Calculated properties

Formula; Space group; Case; Method; Remark; Result
cubic GaAs; -; Mg-O pair (Mg_Ga–O_As), in its lowest form at each charge; DFT (r2SCAN); -; "lowest principal value of the elastic dipole (positive if it expands the crystal) (charge 0) -8.7 eV; middle principal value of the elastic dipole (positive if it expands the crystal) (charge 0) -6.7 eV; highest principal value of the elastic dipole (positive if it expands the crystal) (charge 0) 1.1 eV"
[Mn(H₂PO₄)(OH)(H₂O)₄]+ in water; -; "octahedral, quintet, ligand bound by 1 phosphoryl O, protonated at phosphoryl O ×2; ligand, in any protonation state: phosphate"; B3LYP-D4/C-PCM with 12 explicit outer waters; -; "mean bond length from Mn to the ligand's phosphoryl O 1.905 Å; mean bond length from Mn to hydroxide 1.833 Å; mean bond length from Mn to water 2.140 Å; number of hydrogen bonds donated to the outer waters 9; number of hydrogen bonds accepted from the outer waters 4"
amorphous Al₂O₃ with no adsorbates or capping groups; -; etch step COF2(g) → COF (on 1 Al and 1 O) + F (on 1 Al), with the surface's O-Al parted (COF2 breaking its C-F bond), 1.11 nm² cell; r2SCAN+rVV10; "one patch of a glass that a learned potential made; charges from the smooth valence density"; total Bader charge of the atoms that came from the gas (with the products adsorbed) -0.36 e
reaction Ni(EtCp)2* + H* → Ni(EtCp)* + EtCpH* on Ni(111); -; EtCpH: 1-ethylcyclopentadiene; harmonic transition-state theory on RPBE//rev-vdW-DF2; "the path may rise further; only an estimate, as no saddle converged"; "log10 of the forward rate constant in s⁻¹ (200 °C, per site at unit coverages) 6.4; log10 of the forward rate constant in s⁻¹ (300 °C, per site at unit coverages) 7.5; log10 of the forward rate constant in s⁻¹ (400 °C, per site at unit coverages) 8.3; log10 of the backward rate constant in s⁻¹ (300 °C, per site at unit coverages) 2.0"
near-interface V_Si in a SiO₂/Si₀.₅Ge₀.₅(001) stack (Si₀.₅Ge₀.₅ strained to Si); -; 0.9 Å into the Si0.5Ge0.5 from interface 1, at a site bonded to 1 Ge + 2 O + 1 Si; TASK; "one site in one model; the defect moves or rebonds away from this site; not converged with the cell's size; the same calculation in HSE06 missed its lab check"; effective correlation energy U (charge -1) 1.51 eV
amorphous In-Zn-O with In:Zn = 5:1; -; "O atom (bonded to 3 In; 3.33 Å from the defect) at interstitial H (charge -1; as H on metal; nearest metals In at 1.8 Å, In at 1.9 Å, Zn at 2.2 Å, Zn at 3.5 Å and In at 3.5 Å)"; DFT (r2SCAN); "not checked against measurements; a learned potential made the glass; usually not the lowest form at this charge; without the cell's charged background, about 0.2 eV higher per unit of positive charge; with the core hole its sign may differ"; "initial-state O 1s binding-energy shift (relative to its element's mean in the defect-free film) -0.12 eV; initial-state O 1s binding-energy shift (relative to the same atom without the defect) -0.03 eV"
α-Ga₂O₃ (R-3c) with a 3.12% Zr fraction on the Ga sublattice (1.3×10²¹ cm⁻³); -; periodic array of neutral dopants, at the undoped r2SCAN lattice, no spin-orbit coupling; HSE06 on r2SCAN geometries; not checked against measurements; Fermi level above the conduction band edge (undoped host with as many electrons in jellium) 1.335 eV
monoclinic HfO2; P21/c; Nb on Hf's site next to a vacancy of O, charge -1, spin 1, on the O site with 4 Hf at a mean 2.20 Å, about C1 symmetry, nucleus: Hf with 6 O at 2.00 to 2.27 Å, 3.28 Å from the atom with the most spin; hybrid DFT (HSE06); "hardly checked against measurements for such a metal; the isotropic part lacks core polarization"; "principal ¹⁷⁷Hf hyperfine value (smallest in size) -10.5 MHz; principal ¹⁷⁷Hf hyperfine value (middle in size) -10.8 MHz; principal ¹⁷⁷Hf hyperfine value (largest in size) -13.4 MHz"
wurtzite GaN; P63mc; Ge on Ga's site next to Li on Ga's site, net spin 2 μB at charge +1 and 1 μB at charge 0; HISS; "from an extrapolated curve; such barriers missed their lab check, and real ones can be far lower"; classical capture barrier from the configuration-coordinate curves (electron capture at charge +1) 1.54 eV
Al7 B1 N8; Cm, No. 8; Bi on the B site, an ordered alloy; r2SCAN with HSE06 band edges; -; "zero phonon line (electron capture at charge +1) 3.09 eV; relaxation energy (electron capture at charge +1) 0.66 eV; mean phonon energy (electron capture at charge +1) 83 meV; lower bound on the Huang Rhys factor (electron capture at charge +1) 7.9; classical barrier to nonradiative capture (electron capture at charge +1) 2.25 eV; emission width at 300 K (electron capture at charge +1) 0.57 eV"
InP; F-43m; Si on P's site at the In core of the Lomer edge dislocation, Burgers vector 1/2⟨110⟩, line along ⟨110⟩, glide plane (001), core structure: 5/7 ring, one defect per 16.7 Å of line; DFT (r2SCAN); the crystal between the cell's cores is strongly sheared; "distance from Si to its nearest atom (at the core, charge +1) 2.62 Å; Löwdin charge of Si (at the core, charge +1) -0.24 e; distance of its best site from the core's centre (charge +1) 2.4 Å; excess Voronoi volume of its best site in the clean core (charge +1) 22.1 %"
elementary step Al(C₂H₅)₃* → Al(C₂H₅)₂* + C₂H₅* on CoAl(110) (Al/Co termination) precovered with 2.2 CH₂CHCH₂ per nm²; -; 0.91 nm² cell; harmonic transition-state theory on RPBE//rev-vdW-DF2; "no saddle, as the path falls straight to the products; may be too fast, as any rise to the separated fragments isn't counted"; log10 of the reaction probability per collision from the gas (300 °C, if the layer doesn't block it) -18.4
α-Ga₂O₃ (R-3c) with a 6.25% In fraction on the Ga sublattice (2.6×10²¹ cm⁻³); -; periodic array of neutral dopants, at the undoped r2SCAN lattice, site symmetry 3; DFT (r2SCAN); not checked against measurements; "mean nearest-neighbor distance of In 2.121 Å; shortest nearest-neighbor distance of In 2.046 Å; longest nearest-neighbor distance of In 2.197 Å; displacement of In from the lattice site 0.08 Å; mean nearest-neighbor distance of the replaced atom in the undoped host 1.999 Å"
reaction cyclo[C(CHC)CCHCHCH]* → cyclo[CCCHCHCH]* + CHC* on Al-terminated Ni2Al3(10-11); -; -; r2SCAN+rVV10//rev-vdW-DF2; not checked against measurements; reaction energy (each species adsorbed separately) 0.02 eV
gas-phase ion-pair formation e⁻ + La(NMe2)2(OH) → La(NMe2)(OH)⁺ + NMe2⁻ + e⁻; -; -; ωB97M-V//ωB97X-D3(BJ); not checked against measurements; thermochemical threshold energy at 0 K 7.57 eV
(1̄11)-oriented monoclinic ZrO₂ after surface hydroxylation (4.5 × 10¹⁴ OH/cm² in bridging sites); -; "C atom (in C10H31N5Ta; bonded to 3 H and N; one of 10 alike) of reacted Ta(NMe2)5 (turned into C10H31N5Ta (with H from the slab, on O)), coverage 0.75 per nm²"; PBEsol ΔSCF on r2SCAN+rVV10 geometries; "its lab check passed, but had no case like this; other products may be lower"; core-level C 1s binding energy (from the vacuum level of the adsorbate-free surface, calibrated to one measured line) 290.35 eV
the gas-phase protolysis Sn(CH3O)(CH3)3 + CH3OH → Sn(CH3O)2(CH3)2 + CH4; -; -; transition-state theory with Eckart tunneling on PW6B95-D3(BJ)//ωB97X-D3(BJ); the same calculation in ωB97M-V missed its lab check on rates; "log10 of the rate constant in cm³ molecule⁻¹ s⁻¹ (100 °C, high-pressure limit) -30.7; log10 of the rate constant in cm³ molecule⁻¹ s⁻¹ (200 °C, high-pressure limit) -27.3; log10 of the rate constant in cm³ molecule⁻¹ s⁻¹ (300 °C, high-pressure limit) -25.1; log10 of the rate constant in cm³ molecule⁻¹ s⁻¹ (400 °C, high-pressure limit) -23.5"
a-In–Ga–Zn–O with cation ratio In:Ga:Zn = 5:1:3; -; "O atom (of a hydroxyl; neighbours Zn at 2.04 Å (which has 4 O), Zn at 2.04 Å (4 O), In at 2.26 Å (6 O); H at 0.978 Å; 0.98 Å from the defect) at interstitial H (charge -1; as a hydroxyl; nearest metals Zn at 2.6 Å, In at 2.6 Å, Ga at 2.6 Å, Zn at 2.6 Å and Ga at 2.7 Å)"; LAK on r2SCAN geometries; "such values missed their lab check; a learned potential made the glass; it may ionize in a larger cell; metals trap two of the electrons, and in HSE06 such forms are almost never as stable as charge +1; includes a lasting rearrangement of the glass"; "quadrupole coupling C_Q of ¹⁷O -5.87 MHz; field-gradient asymmetry η 0.44"
clean Ir(111); -; "band of the C-H stretch of CH bonded to two C and Ru (the higher in wavenumber of 2 such; 6 modes per cell) at the reacting site after the step Ru(EtCp)2 → C14H17Ru* + H* (Ru(EtCp)2 dissociates at a C-H bond of an ethyl's CH3), 1.0 nm² cell"; DFT (PBEsol); "such values missed their lab check in r2SCAN+rVV10; the product may have lower forms"; harmonic wavenumber (intensity-weighted mean) 3149 cm-1
reaction [WO₂(C₃H₂O₄)(OH)₂]²⁻ + C₃H₄O₄ ⇌ [WO₂(C₃H₂O₄)₂]²⁻ + 2 H₂O in aqueous solution; -; ligand, in any protonation state: malonate; r2SCAN-D4/SMD//B3LYP-D4 with 12 explicit outer waters; not checked against measurements, and ωB97M-V/SMD's mean absolute error on binding constants is 2.5 log units; log10 of the equilibrium constant at 25 °C 0.1
N-terminated rock-salt TaN(111) / MnP-type NiSi(010) junction; -; listed from the bottom up, matched at 10:3 surface cells, strained by up to 1.7%, each crystal's close-packed rows turned from the last one's by 7°; LAK + Landauer transport; "the same calculation in r2SCAN missed its lab check on sharp joins of pure metals; an idealized interface; a form of nearly equal energy has another resistance; a layer is distorted or partly rebuilt"; "specific resistance 5.36 fΩ m²; mean electron reflection probability (incident from the upper NiSi) 72.0 %; Landauer conductance per area 0.1520 ×10¹⁵ S/m²"
ceria (CeO₂); -; C on the O site, in the growth that favours it most, with chemical potentials relative to the elements of 0 eV for C and -3.28 eV for O; r2SCAN with HSE06 band edges; "an unsure finite-size correction; not checked against measurements"; "formation energy with Fermi level at valence band top (charge +6) -11.58 eV; formation energy with Fermi level in mid gap -0.69 eV"
Mg1 O2 Zn1; Pmc2₁, No. 26; Mo in an interstitial position, an ordered alloy; DFT (r2SCAN); "the guest may have taken a host atom's site; this charge state isn't settled"; Bader charge of the Mo atom (defect charge +4) 2.15 e
pristine Si₀.₅Ge₀.₅(100) with buckled dimers in a p(2×2) arrangement; -; reacted Si2Cl6 (split into Cl5Si2 (on Ge) and Cl (on Si)), coverage 0.82 per nm²; r2SCAN on r2SCAN+rVV10 geometries; "one random arrangement of the alloy; other products may be lower"; shift of the vacuum level by the adsorbate (relative to the adsorbate-free surface) -0.05 eV
fluorinated wurtzite ZnO(101̄0) slab, 11.9 F per nm²; -; "surface Zn atom (bonded to 2 F and O, and to O of the adsorbate; 0.2 Å below the adsorbate-free surface's top heavy atom) beside intact adsorbed iPrOH, coverage 0.75 per nm²"; HSE06 ΔSCF on r2SCAN+rVV10 geometries; "its lab check passed, but had no case like this; the surface is metastable, as it has a lower form; its calibration, in a metal, may not carry over; a bond of the surface opens"; core-level Zn 2p3/2 binding energy (from the vacuum level of the adsorbate-free surface, calibrated to one measured line) 1029.00 eV
diamond (C); -; Ge-C pair (Ge_C–Cᵢ), in its lowest form at each charge; DFT (r2SCAN); -; "relaxation volume (charge +1, Fermi level at the valence band top) 21.5 Å³; relaxation volume (charge +1, Fermi level at the conduction band bottom) 22.3 Å³; slope of the formation energy with tensile biaxial strain in the (001) plane (charge +1, Fermi level at the valence band top, minimum over orientations) -1245 meV/%; slope of the formation energy with tensile biaxial strain in the (001) plane (charge +1, Fermi level at the valence band top, maximum over orientations) -754 meV/%; slope of the formation energy with tensile strain under uniaxial stress along [110] (charge +1, Fermi level at the valence band top, minimum over orientations) -648 meV/%; slope of the formation energy with tensile strain under uniaxial stress along [110] (charge +1, Fermi level at the valence band top, maximum over orientations) -323 meV/%"
H/Ge(110) at a coverage of one H on every top-layer Ge atom; -; etch step Cl2(g) → Cl (on a further Ge) + Cl (on the site's own Ge and its neighbour Ge), with the surface's Ge-Ge and Ge-Ge (the named bond) parted (the first reaction of Cl2 near the Ge-Ge chain bond of (*Ge)(*GeH)2GeCl), 1.36 nm² cell; r2SCAN+rVV10; its k-points omit Γ, so the gap may be too wide; "calculated gap of the thin slab with its surface states (before the step) 2.13 eV; calculated gap of the thin slab with its surface states (at the transition state) 0.95 eV; calculated gap of the thin slab with its surface states (with the products adsorbed) 1.52 eV"
amorphous Ga2O3; -; "O atom (bonded to 3 Ga; 3.10 Å from the defect) at an O vacancy (charge +2; the missing O was bonded to 3 Ga; nearest metals Ga at 2.2 Å, Ga at 2.5 Å, Ga at 2.5 Å, Ga at 3.0 Å and Ga at 3.6 Å)"; HSE06 on r2SCAN geometries; "such values missed their lab check; a learned potential made the glass"; quadrupole coupling C_Q of ¹⁷O 4.81 MHz
the second intermediate in the aqueous cleavage of the Si-H bond of SiH(GeH3)(OH)-H (a cluster model of SiGe) by OH⁻; -; "3 further explicit waters, etchant at 1 mol/L, associative path; at this point: with the bond broken and a new group on the center"; ωB97M-V/SMD//B3LYP-D4; -; "intrinsic atomic orbital charge on the central Si 1.26 e; intrinsic atomic orbital charge on the leaving H -0.51 e"
gaseous SbH2(OtBu); -; name: (tert-butoxo)dihydridoantimony; binary-encounter-Bethe (BEB) theory on Hartree-Fock orbitals with an ωB97M-V threshold; not checked against measurements; "electron-impact ionization rate coefficient (Maxwellian electrons, kT = 2 eV) 3.9e-16 m³/s; electron-impact ionization rate coefficient (Maxwellian electrons, kT = 3 eV) 3.2e-15 m³/s; electron-impact ionization rate coefficient (Maxwellian electrons, kT = 5 eV) 2.1e-14 m³/s; electron-impact ionization rate coefficient (Maxwellian electrons, kT = 10 eV) 1.1e-13 m³/s"
clean Pt(111); -; ordered monolayer of the thiol C11H25NS (R-SH → RS* + ½ H2, R = 11-aminoundecyl), 5 molecules per nm², 1 per cell; rev-vdW-DF2; this kind of calculation missed its lab check; monolayer thickness (from the uncoated surface's top atom to the molecules', not counting H) 14.9 Å
amorphous Si₂N₂O surface bearing 1.7 NH₂ groups, 3.4 OH groups and 3.4 NH groups per square nanometer; -; etch step (*N)(*O)2SiF + H2O(g) → (*N)(*O)SiF(OH) + *OH (H2O breaking the Si-O back bond), at the Si that starts bonded to F at 1.59, O at 1.62, O at 1.62 and N at 1.70 Å, whose 1.62 Å bond breaks, 1.18 nm² cell; HSE06-D3(BJ)//r2SCAN+rVV10; "not checked against measurements; one patch of a glass that a learned potential made; one site of one small amorphous model; the surface is metastable, as it has a lower form"; adsorption energy before reaction (negative if bound) -0.81 eV